PBEsol gives monoclinic HfO2 in P21/c (remark: doubtful: it includes the strain energy of another functional's geometry) an energy relative to the fluorite structure of -69.53 meV/atom.
optB88-vdW gives cotunnite-type zirconium dioxide (remark: doubtful: it includes the strain energy of another functional's geometry) an energy relative to the fluorite structure of 21.99 meV/atom.